Simulation summary

## YAlGeO5 (space group Pbam)
r2SCANh results
calculated largest E_g near the Fermi energy: 5.836 eV
calculated energy separation between the highest filled and lowest empty states: 5.836 eV

## NaSrCuF₆ (space group P312)
PBEsol+D3(BJ) results
calculated largest E_g near the Fermi energy: 4.611 eV
calculated energy separation between the highest filled and lowest empty states: 1.152 eV

## CdGeN₂ (cadmium germanium nitride) (space group I-42d), Zn_Cd center, 1 out of 10
HSE results
calculated largest E_g near the Fermi energy: 2.151 eV
calculated energy separation between the highest filled and lowest empty states: 2.151 eV

## Sc₁₃Cu₁₂BO₂₆ (space group R-3)
HSE results
calculated largest E_g near the Fermi energy: 3.469 eV
calculated energy separation between the highest filled and lowest empty states: 0.000 eV

## PbCd₃SeTe₃ (space group Pmm2), Te_Se⁰ center, 32 atoms per supercell
DD-r2SCANH results
calculated largest E_g near the Fermi energy: 1.990 eV
calculated energy separation between the highest filled and lowest empty states: 1.990 eV

## MgCd2Zn3S6 (space group P3m1)
HSE results
calculated largest E_g near the Fermi energy: 2.580 eV
calculated energy separation between the highest filled and lowest empty states: 2.580 eV

## InGaAlP₃ (space group P1), P_In⁰ center (site 1 of 2), 24 atoms per supercell
HSE12s results
calculated largest E_g near the Fermi energy: 0.993 eV
calculated energy separation between the highest filled and lowest empty states: 0.993 eV

## InAl₂BP₄ (space group Cm), Al_B⁰ center, 32 atoms per supercell
HSE06@PBE results
calculated largest E_g near the Fermi energy: 1.321 eV
calculated energy separation between the highest filled and lowest empty states: 1.321 eV

## K₅AuCl₄ (space group C2/m), Sr_K center (next to 6 Cl), 1 out of 25
GGA-PBEsol results
calculated largest E_g near the Fermi energy: 3.187 eV
calculated energy separation between the highest filled and lowest empty states: 0.000 eV

## YSc₂In₃N₆ (space group P4/mmm)
r2SCAN+rVV10 results
calculated largest E_g near the Fermi energy: 0.690 eV
calculated energy separation between the highest filled and lowest empty states: 0.690 eV

## AgSeF₅ (space group Cc), Cl_F center (site 5 of 5), 5% Cl-doped
MVS results
calculated largest E_g near the Fermi energy: 2.887 eV
calculated energy separation between the highest filled and lowest empty states: 2.887 eV

## Nb₃Sb₂Te₅ (space group I-43m), Pb_Sb center, 1 out of 8
HSE results
calculated largest E_g near the Fermi energy: 0.753 eV
calculated energy separation between the highest filled and lowest empty states: 0.111 eV
total spin moment per cell: 1 Bohr magnetons
maximum spin magnetic moment on a single atom: 0.213 Bohr magnetons